DFT results

Q: What does PBEsol+SOC give for MgAg2Sn (P4/mmm) (remark: doubtful)?
A: The average Fermi velocity is 10.15 10⁵ m/s.

Task: estimate the PBEsol result for PtRh (Pmmn) (remark: doubtful).
Answer: average Fermi velocity 3.323 10⁵ m/s

Q: What does TASK give for V (vanadium metal) (Im-3m) (uniaxially strained by +0.75% along [111])?
A: The average Fermi velocity is 4.322 10⁵ m/s, the Drude plasma energy ħω_p averaged over directions is 8.373 eV, the Drude ħω_p (ab-plane component) is 8.339 eV, the unscreened plasma frequency along c is 8.438 eV, the direction-averaged ρλ is 3.535 10⁻¹⁶ Ω m² and the (ρλ)_ab is 3.566 10⁻¹⁶ Ω m².
Experimentally, unstrained V (Im-3m) has a plasma energy of 4.92 eV (from infrared Drude fit, optical) and a plasma energy of 5.29 eV (from infrared Drude fit, optical).

Q: What does LDA give for MoInZn2 (P4/mmm) (remark: doubtful)?
A: The average Fermi velocity is 5.810 10⁵ m/s.

Q: What does AM05 give for PtAu2Zn (P4/mmm) (using the NiAu2Zn cell parameters) (remark: doubtful)?
A: The average Fermi velocity is 6.453 10⁵ m/s.

Q: What does AM05 give for Zr2C (dizirconium carbide) (P-3m1) (remark: doubtful)?
A: The average Fermi velocity is 2.905 10⁵ m/s.

Q: What does r²SCAN+SOC give for ordered Ba0.5Sr0.5F (R-3m) (+1.5% isotropic strain within the (0001) plane) (remark: doubtful)?
A: The average Fermi velocity is 2.736 10⁵ m/s.

Q: What does PBEsol give for ordered YSe0.5S0.5 (R3m) (remark: doubtful)?
A: The average Fermi velocity is 3.517 10⁵ m/s.

Task: estimate the r2SCAN result for SnAs3 (Pmm2) (remark: doubtful).
Answer: average Fermi velocity 6.089 10⁵ m/s

Task: estimate the PBEsol result for MgScIrPt (F-43m).
Answer: average Fermi velocity 4.504 10⁵ m/s, Voigt–Reuss–Hill shear modulus 33.38 GPa, E_VRH 93.57 GPa, single-crystal elastic constant C11 164.3 GPa, single-crystal elastic constant C12 155.2 GPa and single-crystal elastic constant C44 90.59 GPa

Q: What does r2SCAN give for InSnSb (P3m1) (using the AuSnSb cell parameters) (remark: doubtful)?
A: The average Fermi velocity is 9.870 10⁵ m/s.

Q: What does PBEsol+D3(BJ) give for CaSn2As (P4/mmm) (remark: doubtful)?
A: The average Fermi velocity is 7.848 10⁵ m/s.

Q: What does PBEsol give for Zn3Ge (Pm-3m) (remark: doubtful)?
A: The average Fermi velocity is 12.49 10⁵ m/s.

Task: estimate the r2SCAN result for Sr2PdZn (R3m) (remark: doubtful).
Answer: average Fermi velocity 5.355 10⁵ m/s

Task: estimate the r²SCAN+rVV10 result for Ba2CoGa (R3m) (uniaxially strained by +0.5% along [11-20]) (remark: doubtful).
Answer: average Fermi velocity 1.953 10⁵ m/s

Q: What does r²SCAN+SOC give for Ti2C (dititanium carbide) (P-3m1) (remark: doubtful)?
A: The average Fermi velocity is 2.681 10⁵ m/s.

Q: What does r2SCAN give for LaIrNi (P-6m2)?
A: The average Fermi velocity is 1.793 10⁵ m/s, the Drude plasma energy ħω_p averaged over directions is 1.747 eV, the Drude ħω_p (ab-plane component) is 1.599 eV, the unscreened plasma frequency along c is 2.012 eV, the direction-averaged ρλ is 50.58 10⁻¹⁶ Ω m² and the (ρλ)_ab is 50.05 10⁻¹⁶ Ω m².

Q: What does r2SCAN give for CsCl-type iron monosilicide (remark: doubtful)?
A: The average Fermi velocity is 1.494 10⁵ m/s.

Task: estimate the vdW-DF3-opt1 result for ZrIr2Zn (P4/mmm) (remark: doubtful).
Answer: average Fermi velocity 5.642 10⁵ m/s

Q: What does LDA give for Sc2AuIn (P4/mmm) (at 1 GPa) (remark: doubtful)?
A: The average Fermi velocity is 3.225 10⁵ m/s.

Q: What does rVV10 give for CuSe (Pmmn) (on the lattice of CuTe) (remark: doubtful)?
A: The average Fermi velocity is 3.818 10⁵ m/s.

Q: What does LDA give for NiAuBi2 (P-3m1) (remark: doubtful)?
A: The average Fermi velocity is 6.463 10⁵ m/s.

Q: What does optB88-vdW give for Ti3Au (I4/mmm) (remark: doubtful)?
A: The average Fermi velocity is 1.750 10⁵ m/s.

Q: What does HISS give for RhCu3 (Pmm2) (remark: doubtful)?
A: The average Fermi velocity is 4.962 10⁵ m/s.